First-principles data

When NbRu2Zn in Fm-3m (on the lattice of WRu2Zn) is calculated with DFT (r2SCAN), the second-order elastic constant C44 is 126.9 GPa, the isotropic Poisson ratio (VRH) is 0.335, the polycrystalline P-wave velocity is 6.184 km s⁻¹, the speed of sound (shear waves, polycrystal) is 3.078 km s⁻¹ and the Debye characteristic temperature from elastic data is 426.3 K.

We ran Stillinger-Weber (force field) on Hg₅SSeTe₃ in No. 160 and found that its second-order elastic constant C44 is 14.72 GPa, its isotropic Poisson ratio (VRH) is 0.348, its polycrystalline P-wave velocity is 2.924 km s⁻¹, its speed of sound (shear waves, polycrystal) is 1.410 km s⁻¹ and its Debye characteristic temperature from elastic data is 150.8 K.